Simulation summary

Sr4AuInN2 in Amm2 (+1.2% uniaxial strain along [100]) was studied in PBE (remark: doubtful), where its density of states within about 0.2 eV of the Fermi level equals 0.273 states/eV per atom.
Within LDA, Ba2BiNbO6 in P4/mmm (on the lattice of Sr2BiNbO6) is found to have a density of states within about 0.2 eV of the Fermi level of 0.126 states/eV per atom.
orthorhombic Ti₃Sn was studied in LAK, where its density of states within about 0.2 eV of the Fermi level equals 0.819 states/eV per atom.
Within LDA, N2 Ti1 W1 in R3̄m (1.5 GPa) is found to have a density of states within about 0.2 eV of the Fermi level of 0.521 states/eV per atom and a mean Fermi velocity of 6.073 10⁵ m/s.
Al1 C3 Ru1 Ti5 in R3m (under uniaxial strain of +3% in the [0001] direction) was studied in PW91, where its density of states within about 0.2 eV of the Fermi level equals 0.459 states/eV per atom.
ordered InP₀.₅Sb₀.₅ in R3m (8 GPa) was studied in r2SCAN (remark: doubtful), where its density of states within about 0.2 eV of the Fermi level equals 0.011 states/eV per atom.
Mg2Sn2As3 in R3m (-3% biaxial strain in the (10-10) plane) was studied in PBEsol, where its density of states within about 0.2 eV of the Fermi level equals 0.324 states/eV per atom.
copper(II) oxide in P4₂/mmc (under uniaxial strain of +2.4% in the [001] direction) was studied in PBE, where its density of states within about 0.2 eV of the Fermi level equals 0.567 states/eV per atom, its mean Fermi velocity equals 2.927 10⁵ m/s, its energy relative to the unstrained cell equals 4.344 meV/atom and its uniaxial stress, positive in tension equals 5.282 GPa.
2H-elemental silver was studied in revPBE, where its density of states within about 0.2 eV of the Fermi level equals 0.291 states/eV per atom and its mean Fermi velocity equals 13.23 10⁵ m/s.
Within PBEsol, HfMoCN in R3m is found to have a density of states within about 0.2 eV of the Fermi level of 0.391 states/eV per atom and a mean Fermi velocity of 5.102 10⁵ m/s.
Co1 In1 Ni1 in P3m1 ((0001) plane strained biaxially by +2%) was studied in LAK, where its density of states within about 0.2 eV of the Fermi level equals 0.502 states/eV per atom, its spin polarisation near the Fermi level equals -36.40 % and its largest spin moment on one atom equals 1.655 μB.
FeIr2Sn3 in Cmmm (on the lattice of FeCo2Sn3) was studied in AM05, where its density of states within about 0.2 eV of the Fermi level equals 0.843 states/eV per atom, its spin polarisation near the Fermi level equals -66.62 % and its largest spin moment on one atom equals 1.280 μB.
InBNSb in Cm was studied in vdW-DF-cx (remark: doubtful), where its density of states within about 0.2 eV of the Fermi level equals 0.205 states/eV per atom.
Within AM05, HfHg2 in Fd-3m is found to have a density of states within about 0.2 eV of the Fermi level of 1.076 states/eV per atom.
Within PBEsol, Al1 Fe1 La2 O6 in Fm3̄m (12 GPa) (remark: doubtful: the cells may be in different spin or electronic states, so their differences needn't come from the stated change) is found to have a density of states within about 0.2 eV of the Fermi level of 0.419 states/eV per atom, a spin polarisation near the Fermi level of -99.99 % and a largest spin moment on one atom of 0.801 μB.
HfAgGe in I4/mmm was studied in vdW-DF2, where its density of states within about 0.2 eV of the Fermi level equals 0.248 states/eV per atom.
PdPtSbSn in P3m1 was studied in PBE, where its density of states within about 0.2 eV of the Fermi level equals 0.459 states/eV per atom and its mean Fermi velocity equals 6.916 10⁵ m/s.
Pb2BiAsO6 in P4/mmm was studied in PBE+rVV10L+U, where its density of states within about 0.2 eV of the Fermi level equals 0.163 states/eV per atom.
Within vdW-DF-C09, MoReTe4 in P-6m2 is found to have a density of states within about 0.2 eV of the Fermi level of 0.593 states/eV per atom.
Within PBEsol, Hf2 N5 Nb2 Ti1 in Immm ((010) plane strained biaxially by +2.25%) is found to have a density of states within about 0.2 eV of the Fermi level of 0.437 states/eV per atom, an energy relative to the unstrained cell of 22.63 meV/atom and a mean in-plane stress, positive in tension of 14.34 GPa.
Within LDA, Bi2 Pd3 Te2 in R3̄m is found to have a density of states within about 0.2 eV of the Fermi level of 0.418 states/eV per atom.
Within LAK, BaSrNbTiO6 in Pmmm is found to have a density of states within about 0.2 eV of the Fermi level of 0.230 states/eV per atom.
Within WC, rock-salt ZrC in Fm-3m is found to have a density of states within about 0.2 eV of the Fermi level of 0.153 states/eV per atom and a mean Fermi velocity of 5.630 10⁵ m/s.
Within PBEsol, N2 Ta1 Zr1 in P3̄m1 is found to have a density of states within about 0.2 eV of the Fermi level of 0.406 states/eV per atom and a mean Fermi velocity of 4.956 10⁵ m/s.